Calculated properties

| formula | space group | theory | remark | electron effective mass [m0] |
|---|---|---|---|---|
| Mg<sub>2</sub>Mn<sub>2</sub>S<sub>3</sub>Te | Pm, #6 | r²SCAN | - | 0.83 |
| CdHfN<sub>2</sub> | P3m1, #156 | r²SCAN+rVV10 | - | 0.23 |
| BiCuRb<sub>2</sub> | Cmcm, #63 | r²SCAN | - | 0.21 |
| Be<sub>2</sub>CdSe<sub>5</sub>Zn<sub>2</sub> | R3m, #160 | SOGGA11 | - | 0.15 |
| HfMgO<sub>3</sub> | R-3, #148 | LDA | - | 1.97 |
| In<sub>2</sub>N<sub>6</sub>Sc<sub>3</sub>Y | P2/m, #10 | GGA-PBEsol | - | 0.26 |
| SSbScSeTe | Cm, #8 | AK13 | - | 0.98 |
| CdCu<sub>2</sub>Se<sub>2</sub>SiTe<sub>2</sub> | C2, #5 | LDA | - | 0.06 |
| Al4PAsSb2 | I-4 | LDA | doubtful | 0.33 |
| GeSi<sub>5</sub>Sn<sub>2</sub> | P-42m, #111 | TM | doubtful | 0.14 |
| Be<sub>2</sub>Cd<sub>2</sub>SeTe<sub>3</sub> | P3m1, #156 | r²SCAN | - | 0.18 |
| GeMgN<sub>2</sub> | R3m, #160 | MGGAC | - | 0.19 |
| Cs2AuBr | R3m | GGA-PBEsol | - | 0.40 |
| LaZrPO6 | P312 | r²SCAN | - | 0.72 |
| CuAuZnGeSe4 | I-4 | HSE | - | 0.07 |
| NO<sub>2</sub>SbSr | Ima2, #46 | GGA-PBEsol | - | 0.73 |